monoclinic CaYAl3O7 (No. 4) / r2SCAN / field gradient Vzz (Ca): -4.18 ×10²¹ V/m² / field gradient's asymmetry (Ca): 0.20 / quadrupole coupling size (Ca): 4.12 MHz / highest NQR line (Ca): 0.880 MHz / field gradient Vzz (Y): -10.1 ×10²¹ V/m² / field gradient's asymmetry (Y): 0.16
TiP4O12 (C2/c) / r2SCAN / field gradient Vzz (Ti): -2.90 ×10²¹ V/m² / field gradient's asymmetry (Ti): 0.65 / quadrupole coupling size (Ti): 17.3 MHz / highest NQR line (Ti): 3.54 MHz
tetragonal Sr2ScPt4Zn3 (No. 115) / r2SCAN / field gradient Vzz (Sr): 0.75 ×10²¹ V/m² / field gradient's asymmetry (Sr): 0.89 / quadrupole coupling size (Sr): 5.55 MHz / highest NQR line (Sr): 0.864 MHz / field gradient Vzz (Sc): 1.86 ×10²¹ V/m² / field gradient's asymmetry (Sc): 0.00
tetragonal Ba2ErCu3O6 (No. 123) / r2SCAN+U / field gradient Vzz (Ba): 14.4 ×10²¹ V/m² / field gradient's asymmetry (Ba): 0.00 / quadrupole coupling size (Ba): 82.2 MHz / highest NQR line (Ba): 41.1 MHz
triclinic C16H11CdIN2O (No. 2) / r2SCAN+rVV10 / field gradient Vzz (Cd): -3.95 ×10²¹ V/m² / field gradient's asymmetry (Cd): 0.82 / field gradient Vzz (O): 13.0 ×10²¹ V/m² / field gradient's asymmetry (O): 0.40 / quadrupole coupling size (O): 8.07 MHz / highest NQR line (O): 2.35 MHz
monoclinic CuRuTaO6 (No. 7) / r2SCAN+U / field gradient Vzz (Cu): 23.4 ×10²¹ V/m² / field gradient's asymmetry (Cu): 0.02 / quadrupole coupling size (Cu): 125 MHz / highest NQR line (Cu): 62.3 MHz / field gradient Vzz (Ru): -3.12 ×10²¹ V/m² / field gradient's asymmetry (Ru): 0.26
NH4ReCl6 (C2/c) / r2SCAN+rVV10 / field gradient Vzz (N): -0.16 ×10²¹ V/m² / field gradient's asymmetry (N): 0.90 / quadrupole coupling size (N): 0.080 MHz / highest NQR line (N): 0.078 MHz / field gradient Vzz (Re): -10.7 ×10²¹ V/m² / field gradient's asymmetry (Re): 0.82
tetragonal CuCdCr4O8 (No. 119) / r2SCAN+U / field gradient Vzz (Cr): -1.77 ×10²¹ V/m² / field gradient's asymmetry (Cr): 0.30 / quadrupole coupling size (Cr): 6.40 MHz / highest NQR line (Cr): 3.25 MHz
trigonal CeGdO2S (No. 156) / r2SCAN / field gradient Vzz (Gd): 0.97 ×10²¹ V/m² / field gradient's asymmetry (Gd): 0.00 / quadrupole coupling size (Gd): 29.9 MHz / highest NQR line (Gd): 15.0 MHz / field gradient Vzz (S): 1.27 ×10²¹ V/m² / field gradient's asymmetry (S): 0.00
monoclinic ordered SrAu3In0.5Ga0.5 (No. 12) / r2SCAN / field gradient Vzz (Sr): 1.06 ×10²¹ V/m² / field gradient's asymmetry (Sr): 0.70 / quadrupole coupling size (Sr): 7.82 MHz / highest NQR line (Sr): 1.25 MHz / field gradient Vzz (In): 7.89 ×10²¹ V/m² / field gradient's asymmetry (In): 0.91
orthorhombic TiFeAl (No. 63) / r2SCAN / field gradient Vzz (Ti): 0.92 ×10²¹ V/m² / field gradient's asymmetry (Ti): 0.25 / quadrupole coupling size (Ti): 5.49 MHz / highest NQR line (Ti): 1.17 MHz / field gradient Vzz (Fe): 1.98 ×10²¹ V/m² / field gradient's asymmetry (Fe): 0.06
tetragonal Fr2MnF5 (No. 123) / r2SCAN+U / field gradient Vzz (Fr): 28.3 ×10²¹ V/m² / field gradient's asymmetry (Fr): 0.46 / field gradient Vzz (Mn): -5.14 ×10²¹ V/m² / field gradient's asymmetry (Mn): 0.00 / quadrupole coupling size (Mn): 41.0 MHz / highest NQR line (Mn): 12.3 MHz
monoclinic Ba9La2S12 (No. 12) / r2SCAN+rVV10 / field gradient Vzz (La): 2.36 ×10²¹ V/m² / field gradient's asymmetry (La): 0.01 / quadrupole coupling size (La): 11.7 MHz / highest NQR line (La): 2.52 MHz
tetragonal ErRh2Si2 (No. 139) / r2SCAN / field gradient Vzz (Rh): -1.26 ×10²¹ V/m² / field gradient's asymmetry (Rh): 0.00 / field gradient Vzz (Si): 0.49 ×10²¹ V/m² / field gradient's asymmetry (Si): 0.00
tetragonal ordered YTe0.8S0.2 (No. 139) / r2SCAN+rVV10 / field gradient Vzz (S): -4.89 ×10²¹ V/m² / field gradient's asymmetry (S): 0.00 / quadrupole coupling size (S): 8.21 MHz / highest NQR line (S): 4.11 MHz
hexagonal CaPt3Ga2 (No. 191) / r2SCAN / field gradient Vzz (Ca): 0.67 ×10²¹ V/m² / field gradient's asymmetry (Ca): 0.00 / quadrupole coupling size (Ca): 0.658 MHz / highest NQR line (Ca): 0.141 MHz / field gradient Vzz (Ga): -7.64 ×10²¹ V/m² / field gradient's asymmetry (Ga): 0.00